With PET-MAD-S 1.6 (machine-learned potential), we obtain for MoTi2C2Si (P6_3mc, no. 186) a K0 of 187 GPa.

Calculations on SnNbO4 (R-3m, no. 166) with DFT-LDA yield a DOS near EF (about ±0.2 eV) of 0.299 states/eV per atom.